Computed values

r²SCAN+rVV10 run on (101) face of alpha-cristobalite SiO2 with 2.4 O-bound trimethylsilyl groups and 2.4 OH groups per square nanometre, surface O atom (bonded to H and Si, and to Hf of the adsorbate; 3.3 Å below the adsorbate-free surface's top heavy atom) beside intact adsorbed HfBr4, coverage 0.61 per nm² (remark: one of several forms of this termination) finished: r(O-H) = 0.97 Å, r(O-Si) = 1.69 Å, O–Hf bond length to the adsorbate = 2.29 Å
r²SCAN+rVV10 run on Si(100)-(2×1), with one OH and one H on each dimer, and every OH on the same side of the row, O atom (in a molecule with no bond to the surface; bonded to H and C; accepting an H bond from O, donating an H bond to O) of intact adsorbed iPrOH, coverage 0.85 per nm² finished: r(O-H) = 0.98 Å, r(O-C) = 1.44 Å, H-to-acceptor distance in the hydrogen bond received from oxygen = 1.64 Å, H···A contact length of the donated hydrogen bond (A = O) = 1.80 Å, height above the topmost non-hydrogen atom of the adsorbate-free surface = 1.4 Å
r²SCAN+rVV10 run on non-crystalline Al2O3 carrying 7.2 OH per nm² of surface, O atom (bonded to H and C; donating an H bond to O) of intact adsorbed acetic acid, coverage 0.90 per nm² (remark: one small patch, and a learned potential made the glass; the surface is metastable, as it has a lower form) finished: r(O-H) = 1.05 Å, r(O-C) = 1.29 Å, H···A contact length of the donated hydrogen bond (A = O) = 1.50 Å, height above the topmost non-hydrogen atom of the adsorbate-free surface = 1.3 Å
r²SCAN+rVV10 run on amorphous HfO2 with 6.7 OH per nm², O atom (bonded to H and C; donating an H bond to O) of intact adsorbed acetylacetone (enol), coverage 0.84 per nm² (remark: one small patch, and a learned potential made the glass) finished: r(O-H) = 0.99 Å, r(O-C) = 1.32 Å, H···A contact length of the donated hydrogen bond (A = O) = 1.75 Å, height above the topmost non-hydrogen atom of the adsorbate-free surface = -0.8 Å
r²SCAN+rVV10 run on non-crystalline InGaZnO4 carrying 6.9 OH per nm² of surface, surface O atom (bonded to H and Ga, and to Al of the adsorbate; donating an H bond to O; 0.1 Å above the adsorbate-free surface's top heavy atom) beside intact adsorbed AlMe3, coverage 0.86 per nm² (remark: one small patch, and a learned potential made the glass; the surface is metastable, as it has a lower form; at best metastable, as a reacted form is lower) finished: r(O-H) = 0.99 Å, r(O-Ga) = 1.83 Å, O–Al bond length to the adsorbate = 1.89 Å, H···A contact length of the donated hydrogen bond (A = O) = 1.77 Å
r²SCAN+rVV10 run on pristine NiAl(110), O atom (bonded to 2 H, and to Al of the surface) of intact adsorbed H2O, coverage 1.08 per nm² finished: r(O-H) = 0.97 Å, distance from adsorbate O to the bonded surface Al atom = 2.04 Å, height above the topmost non-hydrogen atom of the adsorbate-free surface = 2.2 Å